Computed values

beta-silicon carbide, Ni on the Si site, 3C polytype, charge -1, spin 3/2, about Td symmetry, nucleus: Ni with 4 C at 1.98 Å, part of the defect and with the most spin
functional: PBEsol on HSE06 geometries
remark: transition-metal guests' couplings missed their lab check; the orbital term is left out, and may be large
⁶¹Ni anisotropic hyperfine interaction constant b (A∥ = a + 2b): 0.00 MHz